Calculated properties

At the HSE06 level, molybdenum at an interstitial site in wurtzite gallium nitride [No. 186] (charge +2, spin 1, about Cs symmetry, nucleus: Mo with 6 N at 2.08 to 2.43 Å and 5 Ga at 2.31 to 2.69 Å, part of the defect and with the most spin) (remark: not checked against measurements) shows a ⁹⁵Mo quadrupolar coupling constant CQ of 3.58 MHz and a η_EFG of 0.33.